When MgCo<sub>4</sub>Ga<sub>5</sub> [No. 123] is calculated with r2SCAN, the ΔH<sub>f</sub> is -0.14 eV/atom.

When Nb<sub>6</sub>Si<sub>5</sub> [No. 72] is calculated with r2SCAN, the ΔH<sub>f</sub> is -0.63 eV/atom.

When LaRh6P4 [P-6m2] is calculated with r2SCAN, the ΔH<sub>f</sub> is -0.94 eV/atom.

When MgMnInO<sub>4</sub> [No. 91] is calculated with r²SCAN+U, the ΔH<sub>f</sub> is -2.23 eV/atom.

We ran r2SCAN on BaMg<sub>5</sub> [No. 216] and found that its ΔH<sub>f</sub> is 0.01 eV/atom.

We ran r²SCAN+rVV10 on La<sub>4</sub>IrSe<sub>3</sub> [No. 65] and found that its ΔH<sub>f</sub> is -1.88 eV/atom.

When CsRuTeO<sub>6</sub> [No. 74] is calculated with r2SCAN, the ΔH<sub>f</sub> is -1.32 eV/atom.

When CeCrTiO6 [P42nm] is calculated with r²SCAN+U, the ΔH<sub>f</sub> is -2.87 eV/atom.

When ScMgAgAu [F-43m] is calculated with r2SCAN, the ΔH<sub>f</sub> is -0.54 eV/atom.

When CrMn<sub>2</sub>As<sub>4</sub> [No. 12] is calculated with r2SCAN, the ΔH<sub>f</sub> is -0.30 eV/atom.

We ran r2SCAN on Y10Ga3As3 [P-62m] and found that its ΔH<sub>f</sub> is -0.95 eV/atom.

We ran r²SCAN+U on Mn3TiP6Te2O24 [R3] and found that its ΔH<sub>f</sub> is -2.22 eV/atom.

We ran r2SCAN on half-Heusler ZrCoAs and found that its ΔH<sub>f</sub> is -0.89 eV/atom.

We ran r2SCAN on MnAgAu<sub>6</sub> [No. 38] and found that its ΔH<sub>f</sub> is -0.09 eV/atom.

We ran r2SCAN on La<sub>2</sub>FePt<sub>3</sub>Si<sub>4</sub> [No. 115] and found that its ΔH<sub>f</sub> is -1.03 eV/atom.

When Li<sub>4</sub>Am(BO<sub>3</sub>)<sub>2</sub> [No. 136] is calculated with r2SCAN, the ΔH<sub>f</sub> is -2.52 eV/atom.